Computed values

formula & case & theory & remark & result \\
\hline
adsorbate-free Co (0001) facet & surface Co atom (bonded to 9 Co, and to Cl and Mo of the adsorbate; 0.1 Å above the adsorbate-free surface's top heavy atom) beside the adsorbed product of the step MoCl4* → MoCl3* + Cl* (earlier: MoCl5 dissociates at its bond to Cl), areal coverage of 1.19 per square nanometer & r2SCAN ΔSCF on r2SCAN+rVV10 geometries & its lab check passed, but had no case like this; the product may have lower forms; about the mean of a spin-split line & Co 2p3/2 binding energy shift relative to the substrate peak -0.13 eV; initial-state contribution to the substrate-referenced cobalt 2p3/2 binding-energy shift -0.11 eV; relaxation contribution to the Co 2p3/2 chemical shift with respect to the substrate peak -0.02 eV \\
bare CoSi2(111), ending in a Si-Co-Si trilayer & surface Co atom (bonded to 7 Si, and to C of the adsorbate; 0.3 Å below the adsorbate-free surface's top heavy atom) beside reacted Mo(CO)6 (split into C5MoO5 (on Co and Si) and CO (on Co)), coverage 0.91 per nm² & RPBE ΔSCF on r2SCAN+rVV10 geometries & its lab check passed, but had no case like this; other products may be lower & Co 2p3/2 binding energy shift relative to the substrate peak 0.50 eV \\